compound  functional  remark  highest occupied level relative to the bulk valence band maximum [eV]  lowest empty level relative to the bulk conduction band minimum [eV]
Σ5 (740)/(810)[001] asymmetric tilt grain boundary in diamond-cubic Si  r²SCAN  from thin grains and few k-points, so it can be tenths of an eV off  -0.12  0.15